Simulation summary

PET-OMat-S (machine-learned potential) gives TaVRh2 [P4/mmm, #123] a G_VRH of 88.94 GPa, a Hill-averaged Young's modulus of 235.3 GPa, a C11 of 365.2 GPa, a C12 of 119.6 GPa, a C13 of 172.9 GPa and a C33 of 334.4 GPa.
HSE06@PBE gives Li6SiWO8 [Pm, #6] a theoretical band gap E_g of 5.26 eV.
PBE gives ordered In0.5Sc0.5N [P-4m2, #115] (+0.5% (001) biaxial strain) a theoretical band gap E_g of 1.38 eV.
PET-OMAD-S (machine-learned potential) predicts that BaSrCa2Sn2 [Pmn21, #31] ([001], [100] shear strain component = +5.4%) has a strain-induced change in total energy of 7.533 meV/atom and a shear stress component of 1.288 GPa.